compound & space group & system & method & remark & result \\
\hline
orthorhombic AlTi$_2$O$_5$(001) slab & Cmcm & thickness t = 9.7 Å & BLYP+U & doubtful: so small a gap may close between the k-points & calculated band gap E$_g$ 0.07 eV \\
rhombohedral Al$_3$GaInSb$_5$ & R3m & - & HISS & - & calculated band gap E$_g$ 1.08 eV \\
tetragonal NiPdLaSb$_2$(100) slab & P4/nmm & thickness t = 6.8 Å & HSE & doubtful & density of states N(E) averaged over approximately E$_F$ ± 0.2 eV 0.355 states/eV per atom \\
SrCu2Al3 & Cmcm & - & HSE & - & density of states N(E) averaged over approximately E$_F$ ± 0.4 eV 0.180 states/eV per atom \\
trigonal FeRbO$_6$I(11-20) slab & P312 & thickness t = 10.1 Å & GGA-PBEsol & - & ionization energy 6.35 eV \\
tetragonal IrCs$_2$Cl$_4$Br$_2$ & I4/mmm & - & r²SCAN & - & cell volume per atom 31.5 Å³ per atom \\
trigonal ScK$_2$CsP$_2$O$_8$ & P-3m1 & neutral Cs-on-K antisite ($\mathrm{Cs_{K}}$), supercell size: 28 atoms, reference: pure elements & SOGGA & doubtful: it includes the strain energy of another functional's geometry & energy of formation 0.41 eV \\
monoclinic Hf$_4$CN$_3$ & C2/m & neutral N vacancy ($\mathrm{V_{N}}$) (site 1 of 4), supercell size: 48 atoms, reference: pure elements & r²SCAN & doubtful & energy of formation 3.53 eV \\
Ti3RuPd4 & P4/mmm & Pt substituting for Pd (next to 8 Pd, 1 Ru and 5 Ti), 1 in 16 & r2SCAN+SOC & - & density of states N(E) averaged over approximately E$_F$ ± 0.4 eV 0.496 states/eV per atom \\
trigonal AlGa$_2$N$_2$As & P3m1 & Zn-on-Al substitution ($\mathrm{Zn_{Al}}$) (3-fold site), on 1 of 6 sublattice sites & r²SCAN & - & density of states N(E) averaged over approximately E$_F$ ± 0.4 eV 0.073 states/eV per atom \\
triclinic Pb$_7$S$_2$Te$_5$ & P-1 & In-on-Pb substitution ($\mathrm{In_{Pb}}$) (next to 3 S and 3 Te), on 1 of 14 sublattice sites & GGA-PBEsol & - & ΔE$_{sub}$ 0.51 eV \\
monoclinic AlGaInSb$_3$ & P2 & Tl-on-In substitution ($\mathrm{Tl_{In}}$), on 1 of 4 sublattice sites & DFT-LDA & - & calculated gap between the highest occupied and lowest unoccupied levels 0.049 eV \\